Simulation summary

a-SiO2 with a surface OH coverage of 4.1 per nm², reaction O-H* + Mo(cht)(CO)3 → O-Mo(CO)3(cht·H)* (Mo(cht)(CO)3 = tricarbonyl(cycloheptatriene)molybdenum) at a full inhibitor layer of (dimethylamino)trimethylsilane (bound by SiMe3(NMe2) + H* → SiC3H9* + C2H7N; 2.8 per nm²), 1.45 nm² supercell / rev-vdW-DF2//r2SCAN+rVV10 (remark: not checked against measurements; from a constrained structure, not a true saddle; one patch of a glass that a learned potential made; the slab has a lower form; the true top may be higher) / transition-state energy (relative to the separated reactants): 1.81 eV / activation barrier (from the adsorbed state): 2.34 eV / shift of the transition-state energy by the inhibitor (inhibited less uninhibited surface, each at its best site): 1.76 eV
elementary step Mo(NH2)(CO)2* → Mo(NH)(CO)2* + H* on β-Mo2N(001) (Mo/N termination) / optB88-vdW//rev-vdW-DF2 (remark: the same calculation in rev-vdW-DF2 missed its lab check; the surface itself rearranges) / activation barrier from the adsorbed reactant: 1.95 eV
second TS in the aqueous Si-O bond-breaking reaction between HF and the SiF3-OSi(OH)3 cluster model of SiO2, 3 further explicit waters, etchant at 1 mol/L, associative path; at this point: Si-O forms and H transfer / B3LYP-D4/C-PCM / Si-O distance (bond to the leaving group): 1.712 Å / magnitude of the imaginary frequency: 54 cm-1 / Si-O distance (forming bond): 2.644 Å / angle between the forming bond and the bond to the leaving group: 77 degrees
amorphous ZrSiO4 network, reaction Si-O + H2O → Si-OH + H-O of one molecule with one Si-O bond, at one 1.64 Å bond picked for a low transition state, with the attacked Si bonded to 4 O, and the leaving O to 1 Si and 2 Zr at angles of 100° and 137° to the bond, with the molecule beside it, before it reacts / r2SCAN+rVV10 (remark: a learned potential made the glass; other bonds change too) / distance from the attacked Si to the leaving O: 1.63 Å / distance from the attacked Si to the molecule's O: 3.26 Å / distance from the molecule's O to the transferred H: 0.99 Å / distance from the leaving O to the transferred H: 3.65 Å
aluminum-doped HfO2 in the polar Pca2_1 phase, Al on 6.25% of cation sites with compensating V_O on 1.56% of O sites, (001)-oriented film at -2% biaxial strain, single Hf30Al2O63 special quasirandom structure / LDA (remark: not checked against measurements) / lattice constant a: 5.063 Å / lattice constant b: 4.859 Å / lattice constant c: 5.054 Å
GaN(0001) surface with spectator H adatoms away from the reaction site, reaction NH2* + H* → NH3(g) (recombinative desorption) at two neighbouring top atoms (In-NH2 and Ga-H), three out of four top-layer atoms carry H, 1.05 nm² simulation cell / transition-state theory on RPBE//r2SCAN+rVV10 (remark: r2SCAN+rVV10 missed its lab check on barriers; the products lie above the transition state; the surface rearranged as it relaxed) / log10 of the rate constant of crossing the barrier in s⁻¹ (700 °C): 4.8 / log10 of the rate constant of crossing the barrier in s⁻¹ (900 °C): 6.4 / log10 of the rate constant of crossing the barrier in s⁻¹ (1100 °C): 7.5
bixbyite In2O3 (Ia-3), Si on In's site next to interstitial H, charge +2, C1 symmetry, local vibrational mode: the 2nd highest of 7, a bend or wag of H across its bond to O / r2SCAN / isotope shift of the harmonic wavenumber (¹⁸O in place of ¹⁶O at an O 0.98 Å from the defect's H): -2.0 cm-1
reaction CH3C(CH2)C(CH3)CH3* → dmbd* + H* on Ru(0001), dmbd: 2,3-dimethylbutadiene / r2SCAN+rVV10//rev-vdW-DF2 (remark: not checked against measurements) / reaction energy (each species adsorbed separately): -0.68 eV
surface-bound BC on PtSi (011) in the b < a < c axis setting, Si-terminated / rev-vdW-DF2 (remark: the surface itself rearranges) / shortest bond from adsorbate B to surface Pt: 1.99 Å / shortest bond from adsorbate C to surface Si: 1.87 Å / shortest bond from adsorbate C to surface Pt: 2.35 Å / B-C bond length within the adsorbate: 1.46 Å
gas-phase reaction Sb(NMe2)2 → Sb(NMe2) + NMe2 / r2SCAN-D4//PBE0-D3(BJ) (remark: not checked against measurements; a ground state's spin is unsure) / bond dissociation enthalpy at 298 K: 185.8 kJ/mol
gaseous tris(dimethylamido)indium (In(NMe2)3), In atom (bonded to 3 N), free molecule / r2SCAN ΔSCF on r2SCAN+rVV10 geometries (remark: its lab check passed, but lacked some of these elements) / core-level In 3d5/2 binding-energy shift (relative to In bonded to 3 C in gaseous InMe3): -0.39 eV / initial-state part of the In 3d5/2 shift (relative to In bonded to 3 C in gaseous InMe3): -0.01 eV / final-state (screening) part of the In 3d5/2 shift (relative to In bonded to 3 C in gaseous InMe3): -0.38 eV
amorphous Ta54Al36C10, melt-quenched / PBEsol (remark: a learned potential made the glass) / density: 11.4 g/cm³
O vacancy with added NH near the interface of amorphous Al2O3 on bixbyite In2O3(001), 0.0 Å deep in bixbyite-phase In2O3, relative to interface 1 / HSE06 (remark: one site in one model; shallow levels aren't counted) / stable charge with the Fermi level at the VBM of bixbyite In2O3: 2 e / stable charge with the Fermi level at the CBM of bixbyite In2O3: 0.00 e
the reaction Mo((CH3)3CN)2* → Mo(CH3C(CH2)(CH3)N)((CH3)3CN)* + H* on Mo(321) / optB88-vdW//rev-vdW-DF2 (remark: this method puts whole depositions too far uphill) / reaction energy (each species adsorbed separately): -0.96 eV
LuNi4B (P6/mmm, no. 191), single-crystalline, (10-11) top surface, I ∥ [-12-10], specularity parameter p = 0 at all surfaces / r2SCAN + a Boltzmann size-effect model (remark: not checked against measurements; its bulk resistivity comes from a calculation that missed its lab check) / thin-film resistivity at 295 K (5 nm thick): 45.5 μΩ cm / thin-film resistivity at 295 K (10 nm thick): 36.4 μΩ cm / thin-film resistivity at 295 K (20 nm thick): 31.3 μΩ cm
amorphous InGaZnO4 cooled from the melt at 270 K/ps, O atom (of a hydroxyl; neighbours Ga at 1.87 Å (which has 4 O), Zn at 2.09 Å (5 O), Ga at 2.29 Å (5 O); H at 0.980 Å; 0.98 Å from the defect) at interstitial H (charge -1; as a hydroxyl; nearest metals Ga at 2.3 Å, Ga at 2.3 Å, Zn at 2.4 Å, Zn at 2.5 Å and In at 3.2 Å) / LAK on r2SCAN geometries (remark: such values missed their lab check; a learned potential made the glass; metals trap two of the electrons, and in HSE06 such forms are almost never as stable as charge +1; includes a lasting rearrangement of the glass) / quadrupole coupling C_Q of ¹⁷O: -5.07 MHz / field-gradient asymmetry η: 0.69
β-Si3N4(0001) terminated with 6.0 NH2 and 6.0 NH groups per nm², reaction N-H* + N-SiH2(NEt2)* → (N)2SiH2* + HNEt2 (later ligand exchange; following N-H* + SiH2(NEt2)2 → N-SiH2(NEt2)* + HNEt2; the grafted Si is bonded to one NH of the surface), 1.50 nm² surface cell / r2SCAN+rVV10 (remark: not checked against measurements) / reaction energy (to the separated products): 0.69 eV / reaction energy (to the adsorbed products, before desorption): 0.30 eV / desorption energy of the gaseous product: 0.39 eV
the gas-phase silylation SiHCl3 + SiHCl3 → Si2Cl6 + H2 / CCSD(T)//ωB97X-D3(BJ) (remark: not checked against measurements) / activation enthalpy at 298 K (from separated reactants, singlet path): 306.6 kJ/mol
uncovered monoclinic ZrO2 (-111), reaction Zr* + Htfac(g) → Zr(tfac)* + H* (on O) (tfac = trifluoroacetylacetonate) at a top Zr atom (originally bonded to 6 O), 1.33 nm² surface cell / RPBE//r2SCAN+rVV10 (remark: not checked against measurements) / reaction energy of the ligand's uptake: -0.86 eV
splitting of chemisorbed NbCl5 into adsorbed NbCl4 and a chlorine adatom on Si-terminated NbSi2(10-12) / RPBE//rev-vdW-DF2 (remark: this method puts whole depositions too far uphill) / reaction energy (each species adsorbed separately): -0.67 eV
β-Ga2O3, Ni on the Ga site, Ga site type: 6 × O at mean 2.00 Å, spin polarization 1 μB at q = 0 and 2 μB at q = -1 / r2SCAN (remark: the host also self-traps holes; such barriers missed their lab check, and real ones can be far lower) / Marcus capture barrier (hole capture at charge -1): 0.05 eV
a-Al2O3 with a surface OH coverage of 7.2 per nm², reaction O-H* + MoO2Cl2 → O-MoO2Cl* + HCl at a full inhibitor layer of tris(dimethylamino)(methyl)silane (bound by SiMe(NMe2)3 + H* → SiC5H15N2* + C2H7N; 1.8 per nm²), supercell area 1.11 nm², p_gas = 10 Pa / transition-state theory on optB88-vdW//r2SCAN+rVV10 (remark: not checked against measurements; one patch of a glass that a learned potential made; other bonds change too; the slab has a lower form; with estimated vibrations) / log10 of the net rate per site in s⁻¹, ignoring competing reactions (250 °C): 0.1 / log10 of the net rate per site in s⁻¹, ignoring competing reactions (400 °C): -0.1 / log10 of the net rate per site in s⁻¹, ignoring competing reactions (550 °C): -0.3
rock-salt TiN (Fm-3m, no. 225), migration of the Sn_Ti–Vac_Ti pair, path: the lowest for long-range travel / r2SCAN (remark: not checked against measurements) / migration barrier: 3.82 eV
ScAl (Pm-3m, no. 221), Al vacancy defect / r2SCAN (remark: not checked against measurements) / migration volume: 8.0 Å³ / Vineyard attempt frequency: 77 THz / magnitude of the saddle's imaginary frequency: 2.8 THz